compound & symmetry & case & functional & remark & result & measured \\
\hline
rock-salt erbium antimonide & - & - & DFT-LDA & - & net spin moment 1.32 μ_B/atom & - \\
InGa$_{5}$P$_{3}$As$_{3}$ & Cm & -2.25% biaxial strain parallel to (001) & r2SCAN meta-GGA & - & reciprocal of the direction-averaged inverse hole effective mass 0.219 m_0; strain energy per atom 10.96 meV atom⁻¹; mean in-plane stress (negative in compression) -3.553 GPa & - \\
MgSiO$_{3}$ (magnesium metasilicate) & R32 & - & DFT (PBEsol) & - & elastic-constant Debye temperature T$_{D}$ 933.2 K & MgSiO3 (enstatite, Pbca): Debye temperature = 731 K (from elastic constants, from room-temperature mean sound velocity) \\
brookite titanium dioxide & Pbca & -1.6% biaxial strain parallel to (010) & DFT (PBEsol) & - & reciprocal of the direction-averaged inverse hole effective mass 1.379 m_0; strain energy per atom 4.829 meV atom⁻¹; mean in-plane stress (negative in compression) -4.330 GPa & unstrained TiO2 (anatase, I41/amd): hole mass = 0.8 m_e \\
MnBiSbTe$_{4}$ & - & atomically thin sheet & DFT (PBEsol) & - & net spin moment 0.71 μ_B/atom & - \\
Ti3Ta3Al2C4 & P3m1 & - & r2SCAN meta-GGA & - & ΔH$_{f}$ -0.81 eV/atom & - \\
SnSi$_{2}$Ge$_{3}$ & I$\bar{4}$m2 & -0.75% biaxial strain parallel to (001) & PET-OMat-S (machine-learned potential) & - & minimum optical phonon frequency ω$_{min}$ at the Γ point (imaginary modes negative) 61.51 cm-1 & - \\
SnSiO4 & I-4m2 & - & DFT (PBEsol) & - & lattice parameter a 3.760 Å; c lattice constant 9.513 Å; volumetric mass density 5.206 g/cc; avg. NN distance r$_{NN}$ 1.838 Å & - \\
ScInN$_{2}$ & P4/mmm & uniaxial [110] strain of +1.2% & r2SCAN meta-GGA & - & strain energy per atom 1.376 meV atom⁻¹; uniaxial stress (tension positive) 2.996 GPa & - \\
RbCuMnF$_{6}$ & P$\bar{1}$ & - & PBE+U & - & highest spin moment of any atom 3.840 Bohr magnetons & - \\
In$_{2}$Al$_{8}$P$_{5}$Sb$_{5}$ & Cm & - & PET-OMAD-S (machine-learned potential) & without LO-TO splitting & highest optical phonon frequency at Γ 417 cm-1 & - \\
ZnAg$_{6}$Cl$_{8}$ & Fm$\bar{3}$m & - & DFT (PBEsol) & - & reciprocal of the direction-averaged inverse hole effective mass 0.656 m_0 & - \\
SbInS$_{2}$Te & Imm2 & - & DFT (PBEsol) & - & calculated E$_{g}$ (direct) 0.264 eV & - \\
Pt$_{4}$Pd$_{3}$NiSi$_{8}$ & Pm & - & r2SCAN meta-GGA & - & shortest center-to-vertex distance in the Ni coordination polyhedron 2.342 Å; maximum distance from Ni to its first-shell neighbors 2.877 Å & - \\
AlB2N3 & R-3c & - & rev-vdW-DF2 & - & volume per atom 10.3 Å³ per atom & - \\
BaZrNi$_{10}$ & P6/mmm & -2% biaxial strain parallel to (0001) & DFT (PBE) & - & volume per atom 13.6 Å³ per atom & - \\